Calculated properties

At the HSE06-D3(BJ)//r²SCAN+rVV10 with a CCSD(T) cluster correction level, the etch step (*O)3Si(OCH3) + HF(g) + H2O(g) → (*O)2SiF(OCH3) + *OH + H2O(g) (HF breaking the Si-O back bond, with H2O as the proton's relay) on hydroxylated α-cristobalite SiO2(101) (4.9 OH/nm², single silanols) (lateral cell size: 1.63 nm²) (remark: not checked against measurements; a better way to the gas may need less; the product is barely a minimum) shows an energy required to desorb the volatile reaction product of 0.49 eV.